DFT results

1. hydroxylated monoclinic HfO2(001), with 7.6 bridging OH per nm², surface Hf atom (bonded to 7 O, and to N of the adsorbate; 1.3 Å below the adsorbate-free surface's top heavy atom) beside intact adsorbed N2H4, coverage 0.95 per nm²: PBEsol ΔSCF on r2SCAN+rVV10 geometries (remark: its lab check passed, but had no case like this; its calibration, in a metal, may not carry over; less sure for a transition metal in a compound) binding energy E$_{b}$ of the hafnium 4f7/2 level with respect to the vacuum level of the surface without adsorbates (calibrated to one measured line) 21.23 eV
2. clean MgO(100) surface, Hf atom (bonded to 4 N, and to O of the surface) of intact adsorbed Hf(NEtMe)4, surface coverage 0.71 nm⁻²: PBEsol ΔSCF on r2SCAN+rVV10 geometries (remark: its lab check passed, but had no case like this; its calibration, in a metal, may not carry over; less sure for a transition metal in a compound) binding energy E$_{b}$ of the hafnium 4f7/2 level with respect to the vacuum level of the surface without adsorbates (calibrated to one measured line) 19.81 eV